We ran rev-vdW-DF2 on surface decomposition of SiClOH* to SiOH* + Cl* on the Si termination of tetragonal-phase MoSi2(112) and found that its Si-Cl distance in the transition state (breaking bond) is 2.35 Å, its magnitude of the transition state's imaginary frequency (rigid slab) is 84 cm-1, its net Bader charge on the adsorbate in the transition state is -0.29 e and its zero-point correction to the forward barrier is -0.03 eV. When the self-adatom on the (331) surface of face-centered cubic copper (larger supercell (180 sites), unreconstructed surface) is calculated with r²SCAN (remark: not checked against measurements), the formation energy (against the bulk) is 0.30 eV. When Si on Mo's site in a stack of amorphous Al2O3 between Mo(110) electrodes (at interface 1, in the electrode monolayer next to the oxide, with 3 Al–defect and 10 Mo–defect bonds, 8.9×10¹³ cm⁻²) is calculated with r²SCAN (remark: one site in one model), the length of the Si atom's shortest bond, to Mo is 2.64 Å and the Bader charge of the Si atom is -0.83 e. We ran r²SCAN on the asymmetric 51.7° grain boundary (6 -8 5)/(2 0 -1) (Σ25) in fcc Rh and found that its radius of the largest interstitial hole, to the nearest nucleus is 2.20 Å. When tricarbonyl(cycloheptatriene)molybdenum adsorbed on a-SiO2 (4.1 OH/nm²) (lateral cell area: 1.45 nm²) is calculated with transition-state theory on rev-vdW-DF2//r²SCAN+rVV10 (remark: not checked against measurements; one patch of a glass that a learned potential made; the slab has a lower form), the Arrhenius activation energy of molecular desorption (250 °C) is 0.93 eV, the log10 of the rate constant of molecular desorption in s⁻¹ (150 °C) is 8.1, the log10 of the rate constant of molecular desorption in s⁻¹ (250 °C) is 10.3, the log10 of the rate constant of molecular desorption in s⁻¹ (350 °C) is 11.7 and the log10 of the rate constant of molecular desorption in s⁻¹ (450 °C) is 12.7. When a Ga atom (neighbours O at 1.84, 1.84 and 1.87 Å; nearest metal Zn at 2.79 Å; 1.93 Å from the defect) with the most spin in its sphere at an O vacancy holding one H (charge 0; as H on metal; the missing O was bonded to 2 Ga and 1 Zn; nearest metals Zn at 1.4 Å, Ga at 1.9 Å, Ga at 2.3 Å, Zn at 3.1 Å and Zn at 3.7 Å) in amorphous InGaZnO_x (In/Ga/Zn molar ratio 1/3/2) is calculated with HSE06 on r²SCAN geometries (remark: a learned potential made the glass; this form is never the stable one in HSE06), the net s spin on the atom (in its PAW sphere) is 0.079 electrons, the net p spin on the atom (in its PAW sphere) is 0.116 electrons and the net d spin on the atom (in its PAW sphere) is 0.009 electrons. When an In atom (bonded to 6 O; 2.63 Å from the defect) at interstitial H (charge -1; as a hydroxyl; nearest metals Ga at 2.6 Å, In at 2.6 Å, Ga at 2.6 Å, In at 2.7 Å and Ga at 3.1 Å) in amorphous InGaZnO_x (In/Ga/Zn molar ratio 2/2/1) is calculated with r²SCAN (remark: such values missed their lab check, which had only other elements; a learned potential made the glass; it may ionize in a larger cell; metals trap two of the electrons, and in HSE06 such forms are almost never as stable as charge +1), the quadrupole coupling C_Q of ¹¹⁵In is -213 MHz and the field-gradient asymmetry η is 0.27. When B_Ge at the ISF on the (111) plane in Ge [Fd-3m, no. 227] (defect charge 0, associated carrier present (high-doping regime), vs. its site in the bulk) is calculated with r²SCAN (VASP) (remark: not checked against measurements), the site energy (0.4 Å from the fault's middle, in hexagonal stacking) is 0.045 eV, the site energy (2.9 Å from the fault's middle, in hexagonal stacking) is 0.038 eV, the site energy (3.7 Å from the fault's middle, in cubic stacking) is -0.010 eV and the site energy (10.3 Å from the fault's middle, in cubic stacking) is -0.002 eV. We ran DD-r²SCAN on Mo_i in wurtzite GaN (total magnetic moment 0 μB for q = +4 and 1 μB for q = +3, metastable configuration at q = +3) (remark: a lower electronic state was found) and found that its mass-weighted displacement ΔQ between the charge states (+4/+3) is 3.81 amu^½ Å and its largest displacement of an atom between the charge states (+4/+3) is 0.26 Å. We ran HSE06 (partly with r²SCAN force constants) + T-matrix and Boltzmann transport on Hf_Si in 4H-SiC (4H polytype, quasi-cubic Si site, charge q = 0, defect density 1 × 10²⁰ cm⁻³) (remark: the same calculation in r2SCAN missed its lab check; from a small supercell, whose images affect the defect strongly) and found that its mean phonon-defect scattering rate from the mass change alone (2 THz) is 3.2 ns⁻¹, its mean phonon-defect scattering rate from the mass change alone (3 THz) is 36 ns⁻¹, its mean phonon-defect scattering rate from the mass change alone (4 THz) is 510 ns⁻¹, its mean phonon-defect scattering rate from the mass change alone (6 THz) is 140 ns⁻¹, its mean phonon-defect scattering rate from the mass change alone (8 THz) is 63 ns⁻¹ and its mean phonon-defect scattering rate from the mass change alone (12 THz) is 68 ns⁻¹. We ran r²SCAN-D4//ωB97X-D3(BJ) on the gas-phase dissociative ionization e⁻ + SnCl(NMe2) → SnCl + NMe2⁺ + 2 e⁻ (remark: not checked against measurements; a ground state's spin is unsure; the ion is taken intact, though it has a lower isomer) and found that its thermochemical threshold energy at 0 K is 11.24 eV. When scission of surface-bound CHCHCCO into surface-bound CHCHC and CO on Ru(10-15) is calculated with RPBE//rev-vdW-DF2, the activation barrier from the adsorbed reactant is 0.42 eV. We ran GGA-PBEsol on wurtzite GaN with 16.7% Y on the cation sublattice ((0001) thin film under -1% biaxial strain, one quasirandom Ga40Y8N48 supercell) (remark: not checked against measurements) and found that its lattice constant a is 3.254 Å and its lattice constant c is 5.293 Å. When an O atom (bonded to 2 In and 2 Zn at 1.97 to 2.30 Å) in amorphous In-Zn-O with In:Zn = 2:1 (pristine structure from quench run 1) is calculated with HSE06 on r²SCAN geometries (remark: such values missed their lab check; a learned potential made the glass), the quadrupole coupling C_Q of ¹⁷O is 3.61 MHz. We ran PBEsol + non-self-consistent spin-orbit coupling on rescaled r²SCAN geometries on a free-standing wire, 0.62 nm across and running along [100], of Mo [Im-3m, no. 229] (6 atoms per unit cell, T = 300 K, transport along the wire axis) (remark: not checked against measurements; very sensitive to the Fermi level) and found that its ballistic conductance is 3.60 G₀, its ballistic conductance per cross-sectional area is 0.950 ×10¹⁵ S/m², its ratio to the bulk's ballistic conductance per area is 0.733 and its ratio to the bulk's conductivity (at the same constant relaxation time) is 0.375. When a Cl atom (in a molecule with no bond to the surface; bonded to 2 F) of intact adsorbed ClF3 on bare amorphous InGaZnO4 substrate (at a coverage of 0.86/nm²) is calculated with r²SCAN on r²SCAN+rVV10 geometries (remark: one small patch, and a learned potential made the glass; partly dissociated, with a bond stretched by over 18%; at best metastable, as a reacted form is lower; less sure, as electrons probably drifted into a level that the hole pulls down; a charge-transfer final state, so the main line may lie higher), the Bader charge of Cl (with the core hole, counting its charge) is 1.11 e and the adsorbate's gain of Bader electrons with the core hole (which overstates the charge transfer) is 0.63. We ran r²SCAN on r²SCAN+rVV10 geometries on a C atom (in C8H10O2Ru; bonded to 3 C and Ru; one of 2 alike) of the adsorbed product of the step Ru(dmbd)(CO)3 → Ru(dmbd)(CO)2* + CO* (dmbd = 2,3-dimethylbutadiene) on clean Ta(110) (at a coverage of 0.81/nm²) (remark: the product may have lower forms; a charge-transfer final state, so the main line may lie higher) and found that its Bader charge of C (with the core hole, counting its charge) is -1.20 e and its adsorbate's gain of Bader electrons with the core hole (which overstates the charge transfer) is 0.83. We ran r²SCAN+rVV10 on Ba-doped, O-deficient tetragonal Hf0.5Zr0.5O2 (P42/nmc) with Ba on 3.12% of cation sites and compensating vacancies on 1.56% of O sites (coherent with the (111) plane of the polar phase at 0% biaxial strain, in its own most stable orientation, one SQS supercell (Zr16Hf15BaO63)) (remark: the tetragonal cell is distorted, and is tetragonal only on average) and found that its effective coordination number of O is 3.4 and its mean bond length of O is 2.150 Å. We ran r²SCAN on Zn_Al in AlNi [Pm-3m, no. 221] (remark: not checked against measurements) and found that its solution energy (against bulk Zn and bulk Al) is 0.84 eV. We ran r²SCAN+rVV10 on wurtzite GaN with Zr on 18.8% of the cation sites and compensating vacancies on 6.25% of the cation sites (stress-free, one quasi-random Ga36Zr9N48 cell) and found that its volume per cation site is 23.99 Å³, its c/a ratio is 1.582 and its mean internal parameter u is 0.3946. We ran HSE on In2IrSr [Cmcm, no. 63] (r2SCAN-relaxed structure, a < c < b) and found that its product ρλ of resistivity and mean free path (constant mean free path, along a) is 13.0 ×10⁻¹⁶ Ω m², its product ρλ of resistivity and mean free path (constant mean free path, along b) is 33.5 ×10⁻¹⁶ Ω m², its product ρλ of resistivity and mean free path (constant mean free path, along c) is 14.8 ×10⁻¹⁶ Ω m² and its product ρλ of resistivity and mean free path (constant mean free path, from the conductivity's mean over directions) is 17.2 ×10⁻¹⁶ Ω m². We ran HSE on Cu2As [P4/nmm] (remark: not checked against measurements) and found that its product ρλ of resistivity and mean free path (constant mean free path, along a) is 9.49 ×10⁻¹⁶ Ω m², its product ρλ of resistivity and mean free path (constant mean free path, along c) is 14.2 ×10⁻¹⁶ Ω m² and its product ρλ of resistivity and mean free path (constant mean free path, averaged over directions) is 10.7 ×10⁻¹⁶ Ω m². When the protonolysis reaction NbF5(g) + HI(g) → NbF4I(g) + HF(g) is calculated with ωB97M-V//ωB97X-D3(BJ) (remark: this method missed its lab check on activation energies; the saddle lies below the separated products), the activation enthalpy at 298 K (from separated reactants, singlet path) is 44.0 kJ/mol. When the first transition state in the aqueous cleavage of the Si-N bond of Si(NH2)3-NHSiF3 (a cluster model of silicon nitride) by F⁻ (3 further explicit waters, etchant at 1 mol/L, associative path; at this point: Si-F forms) is calculated with ωB97M-V/SMD//B3LYP-D4, the Si-N Wiberg bond order (bond to the leaving group) is 0.64, the intrinsic atomic orbital charge on the central Si is 1.73 e, the intrinsic atomic orbital charge on the leaving N is -1.22 e and the Si-F Wiberg bond order (forming bond) is 0.17. We ran ωB97M-V//r²SCAN+rVV10 on GaMe3 adsorbed on hydroxylated α-Al2O3(0001), with 15.3 bridging OH per nm² (0.73 intact molecules per nm²) (remark: not checked against measurements) and found that its adsorption energy (negative if bound) is -1.20 eV. When the [VO2F(OH)]⁻ anion in water (singlet tetrahedral complex) is calculated with ωB97M-V/SMD//B3LYP-D4 with 12 explicit outer waters, the total intrinsic atomic orbital charge on the outer waters is -0.16 e. We ran r²SCAN+rVV10 on wurtzite-type AlN containing O at 6.25% of anion sites and charge-balancing cation vacancies at 2.08% of cation sites (epitaxial (0001) film, in-plane biaxial strain of +2%, Al47N45O3 supercell) and found that its density is 3.166 g/cm³, its effective polar phonon frequency (perpendicular to c) is 647 cm-1 and its effective polar phonon frequency (along c) is 569 cm-1. We ran r²SCAN+rVV10 on adsorbed Ti cluster of size n = 6 on W(110) (most stable of the structures adsorbed flat) and found that its shortest Ti-Ti distance within the cluster is 2.74 Å, its shortest distance to a surface W atom is 2.58 Å, its net Bader charge on the cluster is 4.01 e, its net Hirshfeld spin moment on the cluster is 0.0 μB and its adhesion energy against the free cluster frozen in this shape (positive if bound) is 22.90 eV. When oxygen-vacancy–fluorine complex near the interface of an amorphous Al2O3 film on amorphous InGaZnO4 (depth in a-InGaZnO4 = 2.4 Å, relative to interface 1) is calculated with r²SCAN (remark: one site in one model; a nearby site is lower; a lower state of another sort isn't counted; a lower structure may be missing; includes a wider rearrangement of the stack; not checked against measurements), the binding energy (positive if bound) relative to interstitial F 6.3 Å into the amorphous InGaZnO4 (Fermi level at the CBM of amorphous InGaZnO4) is 1.96 eV. When Cl_N in c-BN is calculated with G0W0@r²SCAN + r²SCAN relaxation energies (remark: the host's gap may be too narrow; not converged with the cell's size; not checked against measurements), the transition level above valence band (+1/0) is 5.53 eV. We ran rev-vdW-DF2 on the Ni2Si(012) surface [Pnma, no. 62] (outer planes as cut: Ni/Ni/Si/Si at depths of 0.0/0.1/0.3/0.5 Å, axes: 5.0 × 3.7 × 7.0 Å) (remark: not checked against measurements) and found that its work function is 5.01 eV. As measured, Ni2Si (Pnma) has a work function of 4.94 eV. We ran r²SCAN on InP (F-43m) with Se replacing 1.56% of the P atoms (3.1×10²⁰ cm⁻³) (regular array of uncharged dopant atoms, r2SCAN+rVV10-optimized cell of the undoped host, spin-orbit effects omitted) (remark: not checked against measurements; the sampled k-points may miss some valleys) and found that its Fermi level above the conduction band edge is 0.830 eV.